First-principles data

At the r2SCAN level, MgCoGe (P4/nmm) shows an incompressibility of 89 GPa.
According to r2SCAN+U, Na3FeO3 (P21/c) has an incompressibility of 67 GPa.
According to r2SCAN, Fe3CoGa (R-3m) has an incompressibility of 168 GPa.
At the r2SCAN level, Mn5Ge (Cmmm) shows an incompressibility of 73 GPa.
At the r2SCAN level, Ni6AlSi (P4/mmm) shows an incompressibility of 220 GPa.
According to r2SCAN+rVV10, CoSn3 (Cmce) has an incompressibility of 68 GPa.
According to r2SCAN, BaZnO2 (barium zinc oxide) (P3121) has an incompressibility of 93 GPa.
According to r2SCAN, Rh5AgZn6 (Immm) has an incompressibility of 179 GPa.
At the r2SCAN level, Fe5Ga2Si (C2/m) shows an incompressibility of 150 GPa.
According to r2SCAN, Lu3AlO6 (R-3) has an incompressibility of 177 GPa.
At the r2SCAN+rVV10 level, antifluorite dipotassium telluride shows an incompressibility of 15 GPa.
At the r2SCAN level, HfZrSeS5 (Pm) shows an incompressibility of 30 GPa.